Benchmark for tetragonal BaTiO3 (P4mm)

### Bulk modulus
| source | value | notes |
|---|---|---|
| HSE06+D3 | 148 GPa | calculated |
| r²SCAN | 115 GPa | calculated |
| HSE06+D3, Reuss's bound, as under hydrostatic pressure | 138 GPa | calculated |
| experiment | 162 GPa | - |
| experiment | 177 GPa | tetragonal, 293 K, polycrystal average from single-crystal data |
| experiment | 162.8 GPa | tetragonal, single crystal, 298 K, Reuss value from single-crystal elastic constants |

### Electron mass
| source | value | notes |
|---|---|---|
| PW91 | 0.618 m_e | calculated |
| HSE06 with spin-orbit coupling where it matters, over all directions | 0.68 m_e | calculated |
| vdW-DF-cx | 0.59 m_e | calculated |
| r²SCAN | 0.675 m_e | calculated |
| GGA-PBE | 0.655 m_e | calculated |
| AM05 | 0.601 m_e | calculated |
| LDA | 0.559 m_e | calculated |
| r2SCAN+SOC | 0.668 m_e | calculated |
| MS2 | 0.681 m_e | calculated |
| PBE+SOC | 0.565 m_e | calculated |
| rev-vdW-DF2 | 0.609 m_e | calculated |
| optB86b-vdW | 0.628 m_e | calculated |
| GGA-PBEsol | 0.595 m_e | calculated |
| LAK | 0.724 m_e | calculated |
| experiment | 6.5 m_e | n-type |

### Band gap
| source | value | notes |
|---|---|---|
| GW (G₀W₀@LDA) | 3.39 eV | calculated |
| GLLB-SC, on the r2SCAN structure | 3.82 eV | calculated |
| vdW-DF-cx | 1.85 eV | calculated |
| r2SCAN+D3(BJ)-ATM | 2.24 eV | calculated |
| GW (G₀W₀@PBEsol) | 3.42 eV | calculated |
| HSE | 3.30 eV | calculated |
| PBE0 | 4.00 eV | calculated |
| GGA-PBEsol | 1.82 eV | calculated |
| mBJ | 2.78 eV | calculated |
| HSE03 | 2.96 eV | calculated |
| r²SCAN | 2.23 eV | calculated |
| SCAN | 2.20 eV | calculated |
| vdW-DF-C09 | 1.79 eV | calculated |
| GW (G₀W₀@PBE) | 3.32 eV | calculated |
| experiment | 3.3 eV | n-type |